Calculated properties

At the r2SCAN level, V3NbTa2C3 (space group No. 156) shows a phonon-limited in-plane resistivity ρab at 300 K of 26.59 μΩ cm, a ρc (phonon-limited, 300 K) of 22.91 μΩ cm, a total EPC strength λ of 0.195 and an electron mean free path λ (300 K) of 11.04 nm.

According to r2SCAN, Al2Co2LaB (space group No. 123) has an atomic volume of 15.3 Å³ per atom.